Crystal & Symmetry & Case & Theory & Remark & Result \\
\hline
cuprite (copper(I) oxide) & - & sodium–hydrogen defect pair (Na(Cu)–Hᵢ), net charge +1 e & r²SCAN & such values missed their lab check & initial-state O 1s core-level binding energy shift relative to the pristine crystal for an atom 1.5 Å from the defect center 1.70 eV; initial-state O 1s core-level binding energy shift relative to the pristine crystal for an atom 2.0 Å from the defect center -0.41 eV; initial-state O 1s core-level binding energy shift relative to the pristine crystal for an atom 3.1 Å from the defect center 0.40 eV; initial-state O 1s core-level binding energy shift relative to the pristine crystal for an atom 3.2 Å from the defect center 0.35 eV \\
SiC & F-43m & N on Si's site at the C core of the Lomer edge dislocation, Burgers vector 1/2⟨110⟩, line along ⟨110⟩, glide plane (001), core structure: 5/7 ring, one defect per 12.3 Å of line & r²SCAN & this method missed its lab check in Si; the crystal between the cell's cores is strongly sheared & binding energy to the dislocation in charge state +1 (positive = attractive) 2.63 eV; binding energy to the dislocation in charge state 0 (positive = attractive) 2.63 eV \\
rhodium silicide (RhSi) & Pnma & aluminum on the silicon site (Al(Si)) & r²SCAN & not checked against measurements & defect formation energy of dissolved Al, chemical potentials fixed by bulk Al and bulk Si 0.16 eV \\
monoclinic gallium(III) oxide & - & iron on the gallium site (Fe(Ga)), octahedrally coordinated Ga site, +1 charge state, spin with 2 unpaired electrons, without carrier scattering, 1e20 cm⁻³ defects & r²SCAN + T-matrix and Boltzmann transport & this method missed its lab check on dopants that give free carriers; the defect's scattering is probably a little low; leaves out scattering by the defect's spin or reorientation; the change in the bonds probably reaches beyond the atoms calculated & average phonon-defect scattering rate at 1.5 THz 0.45 ns⁻¹; average phonon-defect scattering rate at 2 THz 2.0 ns⁻¹; average phonon-defect scattering rate at 3 THz 7.3 ns⁻¹; average phonon-defect scattering rate at 4 THz 30 ns⁻¹; average phonon-defect scattering rate at 6 THz 43 ns⁻¹ \\
ScBr₃(ads) on (Al,Sc)-terminated Al₃Sc(111) with C₂H₅(ads) already present at 5.2 nm⁻² & - & in-plane cell area 1.16 nm² & r²SCAN+rVV10//rev-vdW-DF2 & the same calculation in rev-vdW-DF2 missed its lab check on clean surfaces; it binds differently on the clean surface & E_ads − E_ads(clean surface), positive if weaker 1.89 eV \\
cluster of 4 Mg atoms on α-cristobalite SiO₂(101) terminated by 2.4 OSi(CH3)3 and 2.4 OH groups per square nanometer & - & lowest-energy structure found, unreacted with the surface & HSE06+D3(BJ)//r²SCAN+rVV10 & the same calculation in r2SCAN+rVV10 missed its lab check; an atom lies within the surface; includes the cost of raising sunken adatoms to the surface & −E_form per atom of the adsorbed cluster, relative to isolated adatoms (positive = stable) 0.04 eV \\
Hf0.5Zr0.5O2/SiO2 on Si(001) & - & interstitial H (charge -1; 1.6 Å into the amorphous Hf0.5Zr0.5O2 from the SiO2/Hf0.5Zr0.5O2 interface nearest the channel's lower face; nearest its centre are H at 0.0 Å, Hf at 1.8 Å and O at 2.4 Å) in a stack & PBEsol on HSE06 geometries & atoms' shifts narrowly missed their lab check; one small model of the interface; includes a wider rearrangement of the stack & initial-state O 1s binding energy shift due to the defect, for a single atom 2.6 Å from the defect centre 0.10 eV; defect-induced O 1s BE shift without final-state effects (one atom 2.8 Å from the defect center, lower signed value of the 2 site types there) -0.16 eV; initial-state O 1s BE shift due to the defect for the atom with the higher of 2 distinct values 2.8 Å from its center 0.05 eV; initial-state Si 2p binding energy shift due to the defect, for a single atom 2.9 Å from the defect centre -0.31 eV; initial-state Zr 3d binding energy shift due to the defect, for a single atom 3.3 Å from the defect centre -0.08 eV; initial-state O 1s binding energy shift due to the defect, for a single atom 3.3 Å from the defect centre 0.04 eV \\
zirconium mononitride (ZrN) & Fm3̄m & stretched along [100] with all other stress components relaxed to a constant 2 GPa hydrostatic tension, stress and strain in excess of their hydrostatic values & PBEsol & past the first instability in r2SCAN & true tensile stress σ at ε = 10% 29.4 GPa; true tensile stress σ at ε = 12.5% 30.0 GPa; true tensile stress σ at ε = 15% 29.1 GPa \\